Formula & System & Theory & Remark & Result \\
\hline
Si(110):H (1 H per top Si) & etch step Cl2(g) → Cl (on the site's neighbour Si) + Cl (on the site's own Si), with the surface's Si-Si parted (the first reaction of Cl2 near the Si-Si back bond of (*Si)(*SiH)2SiH), simulation cell of 1.25 nm² & rev-vdW-DF2//r²SCAN+rVV10 & not checked against measurements & binding energy of the reactant to the surface (negative if bound) -0.24 eV; relative energy of the product (separated reactants = 0) -2.37 eV \\
non-crystalline Si$_3$N$_4$ with surface concentrations [NH$_2$] = 4.3 nm⁻² and [NH] = 4.3 nm⁻² & etch step (*N)3Si(NH2) + HF(g) → (*N)3SiF + NH3(g) (HF replacing NH2, with a neighbouring group of the surface as the proton's relay), Si site with initial Si-N bond lengths of 1.73, 1.73, 1.79 and 1.79 Å, cleavage of the 1.73 Å bond, 1.16 nm² surface cell & RPBE//r²SCAN+rVV10 & not checked against measurements; one patch of a glass that a learned potential made; one site of one small amorphous model; the surface is metastable, as it has a lower form & binding energy of the reactant to the surface (negative if bound) -0.64 eV \\
adatom-reconstructed clean Ge(111)-2×2 & reaction H2O(g) → OH* + H* (dissociative adsorption; OH goes to the Ge adatom and H to the Ge rest atom) at an adatom and the nearest rest atom (bare Ge and bare Ge), A = 1.66 nm² per surface cell & rev-vdW-DF2//r²SCAN+rVV10 & not checked against measurements & binding energy before reaction (negative if bound) -0.24 eV; product energy referenced to the separated reactants -0.47 eV \\
amorphous SiO$_2$ with 4.1×10¹⁴ F atoms/cm² & etch step (*O)2SiF2 + F(g) → (*O)SiF3 + *O• (F• breaking the Si-O back bond, from the Si side), initial bond lengths at one Si site: Si–F 1.56 and 1.58 Å, Si–O 1.60 and 1.61 Å, cell area 1.45 nm² & HSE06-D3(BJ)//r²SCAN+rVV10 with a CCSD(T) cluster correction & not checked against measurements; one patch of a glass that a learned potential made; one site of one small amorphous model; the surface is metastable, as it has a lower form & initial-state adsorption energy E$_{ads}$ (negative values indicate binding) 0.05 eV; energy of reaction, separated reactants to product -0.27 eV \\
bare wurtzite ZnO(10-10) & reaction Zr(NMe2)4 → Zr(NMe2)3* + NMe2* (dissociative adsorption), 1.34 nm² cell & r²SCAN+rVV10 & not checked against measurements & binding energy before reaction (negative if bound) -4.16 eV; product energy referenced to the separated reactants -4.00 eV; energy of reaction from isolated reactants to product, at the best site identified -4.45 eV \\
HfF$_4$(100) & ligand transfer F* + CH3COOH → CH3COO* + HF, which hands CH3COO to a top Hf atom (originally bonded to 6 F), surface area of 1.52 nm² per cell & rev-vdW-DF2//r²SCAN+rVV10 & not checked against measurements & initial-state adsorption energy E$_{ads}$ (negative values indicate binding) -1.61 eV; ΔE from separated reactants to adsorbed products, prior to desorption -0.71 eV; ΔE$_{rxn}$ (separated reactants → separated products, lowest-energy surface configuration found) -0.62 eV \\
β-ZrF$_4$(100) slab & ligand transfer F* + In(CH3)3 → CH3* + InF(CH3)2, which hands CH3 to a top Zr atom (originally bonded to 6 F), surface area of 1.54 nm² per cell & HSE06-D3(BJ)//r²SCAN+rVV10 & not checked against measurements & initial-state adsorption energy E$_{ads}$ (negative values indicate binding) -1.09 eV; overall reaction energy, separated reactants to separated products 1.05 eV; ΔE from separated reactants to adsorbed products, prior to desorption -0.79 eV; energy change on desorption of the gaseous product 1.84 eV \\
hydroxylated rutile SnO$_2$(110) (4.7 terminal OH nm⁻², 4.7 bridging OH nm⁻²) & reaction O-H* + InEt3 → O-InEt2* + C2H6 (first ligand exchange), A = 1.29 nm² per surface cell & rev-vdW-DF2//r²SCAN+rVV10 & not checked against measurements; charge probably enters the slab's conduction band, so it's sensitive to the k-mesh and method; sensitive to the slab's thickness & binding energy before reaction (negative if bound) -0.94 eV \\
otherwise bare InSb(110) & reaction H2(g) + CH3* → H* + CH4(g) (exchange with a surface group; the molecule's H atom bonds to the surface group's C atom, and the rest of the molecule stays on the surface) at a surface In atom, adjacent Sb-H group, surface supercell of 1.80 nm² & ωB97M-V//r²SCAN+rVV10 & not checked against measurements & binding energy before reaction (negative if bound) -0.11 eV; reaction energy ΔE, separated reactants → separated products -0.11 eV; energy of the adsorbed products relative to the separated reactants, before desorption -0.36 eV; ΔE$_{des}$ of the gaseous product 0.25 eV \\
five-coordinate site of GaF$_3$(01$\bar{1}$2) & ligand transfer F* + B(CH3)3 → CH3* + BF(CH3)2, which hands CH3 to a top Ga atom (originally bonded to 5 F), surface area of 2.01 nm² per cell & HSE06-D3(BJ)//r²SCAN+rVV10 & not checked against measurements & initial-state adsorption energy E$_{ads}$ (negative values indicate binding) -0.65 eV; overall reaction energy, separated reactants to separated products -0.04 eV; ΔE from separated reactants to adsorbed products, prior to desorption -1.03 eV; energy change on desorption of the gaseous product 0.98 eV \\
bare InP(110) & etch step CCl4(g) → CCl3 (near the surface, with no covalent bond to it) + Cl (on 1 In) (CCl4 breaking its C-Cl bond), 1.47 nm² cell & HSE06-D3(BJ)//r²SCAN+rVV10 & not checked against measurements & initial-state adsorption energy E$_{ads}$ (negative values indicate binding) -0.58 eV; energy of reaction, separated reactants to product 0.10 eV \\
rutile-TiO$_2$(110), adsorbate-free & reaction NH3 → NH2* + H* (dissociative adsorption), A = 1.15 nm² per surface cell & HSE06-D3(BJ)//r²SCAN+rVV10 & not checked against measurements; sensitive to the slab's thickness & binding energy before reaction (negative if bound) -1.42 eV; product energy referenced to the separated reactants -0.72 eV \\
H-covered diamond(110) & reaction NH2(g) + H* → NH3(g) (abstraction by a radical) at a surface C atom, 1.07 nm² cell & HSE06-D3(BJ)//r²SCAN+rVV10 with a ωB97M-V cluster correction & not checked against measurements & binding energy before reaction (negative if bound) -0.14 eV; reaction energy ΔE, separated reactants → separated products -0.52 eV; energy of the adsorbed products relative to the separated reactants, before desorption -0.73 eV; ΔE$_{des}$ of the gaseous product 0.22 eV \\
amorphous Ta2O5 with 4.7 OH per nm² & reaction O-Ta(NMe2)4* + H2O → O-Ta(NMe2)3(OH)* + HNMe2 (co-reactant's ligand exchange; following O-H* + Ta(NMe2)5 → O-Ta(NMe2)4* + HNMe2; the grafted Ta is bonded to one O and one OH of the surface), 1.27 nm² cell & ωB97M-V//r²SCAN+rVV10 & not checked against measurements; one patch of a glass that a learned potential made & binding energy before reaction (negative if bound) -0.12 eV; reaction energy ΔE, separated reactants → separated products 0.11 eV; ΔE$_{rxn}$ from the separated reactants to the separated products, at the most favourable site found -0.72 eV; energy of the adsorbed products relative to the separated reactants, before desorption -0.92 eV; ΔE$_{des}$ of the gaseous product 1.03 eV \\
clean AlAs(001) with the β form of the centred (4×4) reconstruction & reaction GaCl3(g) → GaCl2* + Cl* (dissociative adsorption) at the two atoms of one dimer (bare As and bare As), middle dimer of its block, 1.28 nm² cell & r²SCAN+rVV10 & not checked against measurements & initial-state adsorption energy ΔE$_{ads}$ (negative if energetically favourable) -0.96 eV; final-state energy referenced to the separated reactants -0.68 eV \\
clean AlN(10$\bar{1}$0) surface & reaction GeH4(g) → GeH3* + H* (dissociative adsorption; GeH3 goes to the Al atom and H to the N atom) at two top atoms that face each other across a trough (bare Al and bare N), A = 1.23 nm² per surface cell & RPBE//r²SCAN+rVV10 & not checked against measurements & binding energy before reaction (negative if bound) -0.07 eV; product energy referenced to the separated reactants -1.37 eV \\